Simulation summary

bilayer of GaSe-type GaInS2 (S-Ga-In-S from the bottom) on GaSe in AbbA CaaC stacking, registry given bottom first, anions in caps, strained to a shared lattice constant a / HSE06-D3(BJ) on r2SCAN+rVV10 geometries (remark: not checked against measurements; sensitive to the layer spacing, which this method didn't relax) / stacking energy relative to AbbA BccB: 0.97 meV per unit cell
parallel bilayer of GaSe-type InS in AbbA AbbA stacking, stacking sequence read from the bottom up, capital letters denote anions / r2SCAN+rVV10 (remark: not checked against measurements) / stacking energy relative to AbbA BccB: 85.18 meV per unit cell / vertical separation between the closest atomic planes of neighboring layers: 3.768 Å
bilayer of GaSe-type GaInS2 (S-Ga-In-S from the bottom) on GaSe-type GaInS2 (S-In-Ga-S from the bottom) in AbbA AbbA stacking, stacking sequence read from the bottom up, capital letters denote anions / optB86b-vdW (remark: not checked against measurements) / stacking energy relative to AbbA BccB: 79.08 meV per unit cell / vertical separation between the closest atomic planes of neighboring layers: 3.734 Å
a bilayer of GaSe-type In2SSe (Se-In-In-S from the bottom) on GaSe-type In2SSe (S-In-In-Se from the bottom) in AbbA AbbA stacking, sites lettered from the bottom, anions in capitals / optB86b-vdW (remark: not checked against measurements; sensitive to the choice of valence shells) / stacking energy relative to AbbA BccB: 84.85 meV per unit cell / vertical separation between the closest atomic planes of neighboring layers: 3.745 Å